DFT results

| Compound | Symmetry | Functional | Remark | Energy relative to the composition-weighted average of SrNbO3 and BaNbO3 in their Pm-3m forms [meV atom⁻¹] |
|---|---|---|---|---|
| trigonal Ba2Nb3O9Sr | #164 | LDA | doubtful: it includes the strain energy of another functional's geometry | 1.895 |